Ge2NSc2Ti2 (space group I4/mmm) by r2SCAN -> volume 16.4 Å³/atom